Simulation summary

At the PBEsol level, Cd substituting for In in Cr2InSe4 [I41/amd] (1 in 4) shows a cell parameter a of 7.615 Å, a c-axis length of 10.78 Å, a mean dopant–neighbour distance over the 4 closest atoms of 2.620 Å and a change in average atomic volume of -0.731 %.
According to r2SCAN, a Cu_Al center in AlB2 [P6/mmm, no. 191] (1 of 18 replaced) has a cell parameter a of 2.997 Å, a c-axis length of 3.252 Å, a mean dopant–neighbour distance over the 12 closest atoms of 2.391 Å and a change in average atomic volume of -0.273 %.